Calculated properties

HSE06 run on 4H-SiC, complex formed by vanadium at the silicon position and a vacancy on the silicon sublattice, 4H polytype, charge -2, spin 1/2, on the hexagonal site of Si and the quasi-cubic site of Si, about C1 symmetry, nucleus: C with 4 Si at 1.88 to 1.91 Å, 2.93 Å from the atom with the most spin (remark: the ground state is unsure) finished: A_iso(¹³C) = 13.5 MHz, anisotropic ¹³C HFC A_aniso (A∥ = A_iso + 2A_aniso) = 5.69 MHz, net spin within the atom's Voronoi cell = 0.048 electrons, net s-electron spin within the atom's projector augmented-wave sphere = 0.003 electrons, N_p↑ − N_p↓ in the atom's PAW sphere = 0.029 electrons
PBEsol on HSE06 geometries run on diamond (C), nitrogen-vacancy (NV) center (N_C–V_C), charge 0, spin 1/2, about Cs symmetry, nucleus: C with 4 C at 1.54 to 1.56 Å, 2.43 Å from the atom with the most spin, mean of 2 alike (remark: may be spin-contaminated) finished: A_iso(¹³C) = 25.1 MHz, anisotropic ¹³C HFC A_aniso (A∥ = A_iso + 2A_aniso) = 3.86 MHz, net spin within the atom's Voronoi cell = 0.030 electrons